Calculated properties

Crystal  Symmetry  Theory  Result
PS₂Sc₄  Cmcm  r²SCAN  elastic constant C11 180 GPa; elastic constant C12 68.5 GPa; elastic constant C13 62.5 GPa; elastic constant C22 159 GPa; elastic constant C23 74.5 GPa; elastic constant C33 157 GPa
Al₄Pt₃Sr₂Zn  P4̄m2  r²SCAN  platinum 5d occupation number per atom 9.2; centre of gravity of the occupied Pt 5d states with respect to the Fermi energy -3.72 eV; zinc 3d occupation number per atom 9.9; centre of gravity of the occupied Zn 3d states with respect to the Fermi energy -7.69 eV; aluminum 3p occupation number per atom 2.4; centre of gravity of the occupied Al 3p states with respect to the Fermi energy -3.09 eV